Calculated properties

Compound	Space group	System	Functional	Remark	Result
YZr4N4	I4/m	O substituting for N, 1 in 16	DFT-r2SCAN	-	N(E) within ~0.4 eV of E_F 0.343 states/eV per atom
Cu9AuPt2	P4/mmm, no. 123	-	vdW-DF-C09	-	N(E) within ~0.4 eV of E_F 0.324 states/eV per atom
Mo3TiZr2N6	P312, no. 149	-	DFT-PBEsol	-	N(E) within ~0.4 eV of E_F 0.337 states/eV per atom
Au2Nb3	I4/mmm, no. 139	-	DFT-PBEsol	-	ΔH_f -0.2 eV per atom
Zn6W	Fm-3m, no. 225	Zn-site Mg, 1 in every 24 substituted	DFT-r2SCAN	-	N(E) within ~0.4 eV of E_F 0.486 states/eV per atom
WAs2	Cmc2_1, no. 36	(010)-oriented surface, thickness t = 17.6 Å	rev-vdW-DF2	-	work function φ 5.0 eV
Y9In3O2	P-3m1	Pb substituting for In (site 1 of 2), 1 in 6	DFT-HSE06	-	N(E) within ~0.4 eV of E_F 0.709 states/eV per atom
Bi2Ge3O9	P6_3/m, no. 176	Ge-site B, 1 in every 6 substituted	DFT-r2SCAN	-	substitution energy 0.2 eV
VBa2N3	Cmcm, no. 63	N-site P (6-fold site), 1 in every 18 substituted	r²SCAN+rVV10	-	substitution energy 0.9 eV
MgCaSi2P4	I-4, no. 82	-	DFT-PBEsol	doubtful: the cell is unstable against strain in DFT	elastic stiffness c11 150.8 GPa; elastic stiffness c12 57.28 GPa; elastic stiffness c13 47.82 GPa; elastic stiffness c33 42.85 GPa; elastic stiffness c44 30.37 GPa
Pt2YMg4	P4_2/mnm, no. 136	(001)-oriented surface, thickness t = 8.9 Å	DFT-HSE06	doubtful	N(E) within ~0.2 eV of E_F 0.387 states/eV per atom
Ni5Si2	Cccm	(110) surface, 10.0 Å film	DFT (LDA)	doubtful: it includes the strain energy of another functional's geometry	surface energy σ 2.3 J/m²